Calculated properties

With r²SCAN, we obtain for AlBeNa3O8Si2 (#18) an occupation n_3p per Al atom of 0.7, an Al 3p-band center vs. VBM (occupied states) of -3.78 eV, an occupation n_3p per Si atom of 0.9, a Si 3p-band center vs. VBM (occupied states) of -3.92 eV, an occupation n_2p per O atom of 5.2 and an O 2p-band center vs. VBM (occupied states) of -2.34 eV.

With r²SCAN, we obtain for CoNiCu2 (R3m) an occupation n_3d per Co atom of 7.7, a Co 3d-band center vs. EF (occupied states) of -2.90 eV, an occupation n_3d per Ni atom of 8.8, a Ni 3d-band center vs. EF (occupied states) of -2.18 eV, an occupation n_3d per Cu atom of 9.8 and a Cu 3d-band center vs. EF (occupied states) of -3.11 eV.

Calculations on Mn3NbV2 (#123) with r²SCAN yield a maximum sphere-projected spin moment of 2.94 μ_B.

With r²SCAN, we obtain for Fe3Pd12Cu (P4/mmm) a calculated bandgap of 0.00 eV.

Calculations on Ti3Sn2O10 (Cmm2) with r2SCAN shifted to the HSE06 gap yield a photon energy hν at the 1 per micron onset of direct absorption of 4.09 eV, a calculated absorption edge offset above Eg of 0.69 eV, a photon energy hν at the 10 per micron onset of direct absorption of 4.55 eV, a direct-transition absorption coefficient α(589 nm) of 0.00 per μm and a limiting efficiency of a 0.5-micrometre-thick solar cell based on the direct absorption spectrum of 0.1 %.

Calculations on Cl8CsCu2Sn (#2) with r2SCAN+rVV10 yield a heat of formation of -1.19 eV per atom.

Calculations on O5Sc2Si (#141) with r²SCAN yield a conduction-band density-of-states effective mass of 0.81 m0, an effective conduction band density of states (300 K) of 1.8e+19 cm^-3, an E_CB2 − E_CB1 of 1.22 eV, a hole effective mass mh* of 2.1 m0, a hole DOS effective mass of 3.7 m0 and a VB effective density of states at 300 K of 1.8e+20 cm^-3.

Calculations on C24H28Co2 (#2) with r2SCAN+rVV10 yield a distance between the nearest carbon and hydrogen atoms of 1.08 angstrom, a C–C nearest-neighbor distance of 1.42 angstrom and a distance between the nearest cobalt and carbon atoms of 1.99 angstrom.

With r²SCAN, we obtain for K2Li2O7P2 (#15) an unsigned quadrupole coupling constant (QCC) of Li of 0.092 MHz, a highest nuclear quadrupole resonance frequency of lithium of 0.046 MHz, an EFG Vzz (P) of 6.59 ×10²¹ V/m² and a phosphorus electric field gradient (EFG) asymmetry parameter of 0.12.

Calculations on C20H10La2O18 (P-1) with r2SCAN+rVV10 yield a b-axis hole effective mass of 2.1 m0.

Calculations on Ba3Zn2Si2 (C2/m) with r²SCAN yield an imaginary dielectric function ε2 (interband only) at 0.5 eV of 36, an imaginary dielectric function ε2 (interband only) at 0.75 eV of 21, an imaginary dielectric function ε2 (interband only) at 1 eV of 14, an imaginary dielectric function ε2 (interband only) at 1.25 eV of 12, an imaginary dielectric function ε2 (interband only) at 1.5 eV of 13 and an imaginary dielectric function ε2 (interband only) at 2 eV of 13.

Calculations on Au2NbNi3 (#65) with r²SCAN yield an imaginary dielectric function ε2 (interband only) at 0.5 eV of 33, an imaginary dielectric function ε2 (interband only) at 0.75 eV of 42, an imaginary dielectric function ε2 (interband only) at 1 eV of 45, an imaginary dielectric function ε2 (interband only) at 1.25 eV of 58, an imaginary dielectric function ε2 (interband only) at 1.5 eV of 45 and an imaginary dielectric function ε2 (interband only) at 2 eV of 33.